Within HSE06 ΔSCF, a Si atom (bonded to 1 F at 1.58 Å and 3 O at 1.60 to 1.62 Å; bonded to the added F; 2.5 Å into the amorphous SiO2 from the interface) at an O vacancy with added 2 F (charge 0; 0.4 Å into the amorphous SiO2 from the interface) in a stack of Si(001) with an overlayer of SiO2 (model 2) (remark: atoms' shifts narrowly missed their lab check; one small model of the interface; the frozen core made Si's shifts 12% too large in test molecules; includes this model's interface dipole) is found to have a ΔEB(Si 2p) referenced to the mean EB inside the Si without the defect of 4.22 eV.